Computed values

## tetragonal CoNi<sub>3</sub>Cu<sub>2</sub>Al<sub>6</sub> [P4mm, no. 99]
GGA-PBEsol results
average DOS within approximately ±0.4 eV of the Fermi level: 0.351 states/eV per atom
spin polarisation in the vicinity of the Fermi level: 3.51 %
maximum atom-resolved spin moment: 0.376 Bohr magnetons

## LaTe<sub>2</sub>S, isolated sheet
GGA-PBEsol results
average DOS within approximately ±0.4 eV of the Fermi level: 0.169 states/eV per atom

## C14 TaCo2 [P63/mmc], Mo substituting for Ta, 1 in 12
GGA-PBEsol results
average DOS within approximately ±0.4 eV of the Fermi level: 1.429 states/eV per atom
net μ<sub>spin</sub> per cell: 0.000 Bohr magnetons
maximum atom-resolved spin moment: 0.000 Bohr magnetons

## cubic Pd<sub>13</sub>Te<sub>3</sub> [Fd-3m, no. 227], S substitutional on Te (site 2 of 2), 1 out of 6
r2SCAN+SOC results
average DOS within approximately ±0.4 eV of the Fermi level: 0.613 states/eV per atom

## CaScNi2Al4 [Amm2], Na substituting for Ca, 1 in 4
HSE06 results
average DOS within approximately ±0.4 eV of the Fermi level: 0.365 states/eV per atom

## orthorhombic WPd<sub>2</sub>Pt [Fmmm, no. 69]
GGA-PBEsol results
average DOS within approximately ±0.4 eV of the Fermi level: 0.590 states/eV per atom
energy relative to the composition-weighted average of WPd<sub>3</sub> and WPt<sub>3</sub> in their I4/mmm forms: -17.39 meV per atom

## orthorhombic NbIr [Pmma, no. 51], Ta substitutional on Nb (site 1 of 2), 1 out of 12
r2SCAN+SOC results
average DOS within approximately ±0.4 eV of the Fermi level: 0.844 states/eV per atom

## orthorhombic VW<sub>3</sub>N<sub>4</sub> [Pmm2, no. 25], Mo substitutional on W (site 1 of 3), 1 out of 12
r²SCAN results
average DOS within approximately ±0.4 eV of the Fermi level: 0.509 states/eV per atom

## tetragonal VCr<sub>4</sub>Ir<sub>5</sub> [P4/mmm, no. 123]
r²SCAN results
average DOS within approximately ±0.4 eV of the Fermi level: 0.952 states/eV per atom

## rhombohedral AgSb<sub>3</sub> [R-3m, no. 166], neutral N interstitial, 52-atom supercell
HSE06 results
average DOS within approximately ±0.4 eV of the Fermi level: 0.407 states/eV per atom

## tetragonal ScZrS [P4/nmm, no. 129], Sb substitutional on Sc, 1 out of 8
optB86b-vdW results
average DOS within approximately ±0.4 eV of the Fermi level: 0.726 states/eV per atom

## cubic Mn<sub>7</sub>Fe [Fm-3m, no. 225], neutral Fe vacancy, 32-atom supercell
LDA results
average DOS within approximately ±0.4 eV of the Fermi level: 1.459 states/eV per atom
net μ<sub>spin</sub> per cell: 0.000 Bohr magnetons
maximum atom-resolved spin moment: 0.000 Bohr magnetons